Calculated properties

HSE06-D3//r²SCAN+rVV10 gives W(NtBu)2(NMe2)2 adsorbed on amorphous SiO2 with 4.1 Si-CH3 per nm² (coverage 0.34 per nm², intact) (remark: not checked against measurements; one small patch, and a learned potential made the glass) an Ead (negative values indicate attraction to the surface) of -1.06 eV. r²SCAN-D4/SMD//B3LYP-D4 gives aqueous In-As scission with H₃PO₄ as the etching species (InCl₂(H₂O)-AsH₂ cluster for InAs) (3 further explicit waters, etchant at 1 mol/L, a path on which the metal first binds the new group) (remark: this method missed its lab check; the change with temperature is unreliable; the metal has fewer neighbors than in many solids, so may react far more easily than its film; the metal may hold too few waters; ωB97M-V's barriers on metals are below measured ones) a log10(k_Eyring/s⁻¹) per bond at 80 °C with 1 mol/L etchant of 4.1 and a log10(k_Eyring/s⁻¹) per bond at 160 °C with 1 mol/L etchant of 3.7. HSE06 ΔSCF on r²SCAN geometries predicts that a Zn atom (with a share of the trapped electrons; neighbours O at 2.00, 2.18 and 2.19 Å; nearest metal In at 2.56 Å; 1.62 Å from the defect) at an O vacancy holding one H (charge -1; as H on metal; the missing O was bonded to 1 In and 2 Zn; nearest metals Zn at 1.6 Å, Zn at 1.9 Å, In at 2.0 Å, Zn at 3.0 Å and Zn at 3.1 Å) in amorphous 1:1:2 indium-gallium-zinc oxide (remark: not checked against measurements; a learned potential made the glass; it may ionize in a larger cell; metals trap two of the electrons, and in HSE06 such forms are almost never as stable as charge +1; without the cell's charged background, about 0.2 eV higher per unit of positive charge) has a Zn 2p XPS binding energy shift vs. the mean over Zn atoms in the defect-free film of -0.04 eV. transition-state theory on RPBE with PBEsol's prefactor predicts that a single Cu adatom on the Ru(0001) surface whose outermost layer is one-quarter Al (remark: not checked against measurements; the added element's arrangement is assumed) has a site-to-site jump frequency per path along the easiest direction at 25 °C of 1e+08 s⁻¹, a site-to-site jump frequency per path along the easiest direction at 100 °C of 7.4e+08 s⁻¹, a site-to-site jump frequency per path along the easiest direction at 250 °C of 7e+09 s⁻¹ and a site-to-site jump frequency per path along the easiest direction at 400 °C of 2.4e+10 s⁻¹. r²SCAN + defect scattering theory predicts that the point defect Siᵢ in CaSi (Cmcm) (remark: not checked against measurements; less reliable, as a host atom has left its site; another form may be the real one) has a Tr(Δρ0)/(3c) (c → 0) of 53.6 μΩ cm per at.%, an a-axis residual resistivity per atomic percent in the dilute limit of 41.4 μΩ cm per at.%, a specific residual resistivity along the b axis (dilute limit) of 91.8 μΩ cm per at.% and an out-of-plane (c-axis) residual resistivity per at.%, dilute limit of 27.5 μΩ cm per at.%. r²SCAN gives an O atom (bonded to 1 In, 1 Ga and 2 Zn; 2.78 Å from the defect) at an O vacancy (charge +2; the missing O was bonded to 1 In and 3 Zn; nearest metals In at 2.0 Å, Zn at 2.4 Å, Zn at 2.4 Å, Zn at 2.5 Å and Zn at 3.1 Å) in amorphous In-Ga-Zn oxide (In:Ga:Zn = 1:1:4) (remark: not checked against measurements; a learned potential made the glass; without the cell's charged background, about 0.2 eV higher per unit of positive charge; with the core hole its sign may differ) an O 1s XPS binding energy shift (initial-state approximation) referenced to the mean of all O sites in the defect-free film of 0.51 eV and an O 1s BE shift (initial state only, same atom, defective minus pristine) of 0.35 eV. PBEsol ΔSCF on r²SCAN+rVV10 geometries predicts that a C atom (bonded to 3 F and C; one of 2 alike) of intact adsorbed hexafluoroacetylacetone (enol) on clean α-Al₂O₃(0001) (coverage 0.73 per nm²) (remark: not checked against measurements; at best metastable, as a reacted form is lower; a bond of the surface opens; less sure, as electrons probably drifted into a level that the hole pulls down) has a ΔBE(C 1s) vs. Hhfac(g) (C bonded to 3 F and C, heavy neighbors at 1.32, 1.34, 1.35, 1.54 Å) of -0.82 eV. r²SCAN gives an O atom (bonded to 3 In at 2.13 to 2.20 Å) in amorphous In-Ga-Zn oxide (In:Ga:Zn = 4:1:1) (defect-free, quenched sample 4) (remark: such values missed their lab check; a learned potential made the glass) a C_Q (e²qQ/h) of ¹⁷O of 1.81 MHz and an EFG asymmetry parameter η of 0.82.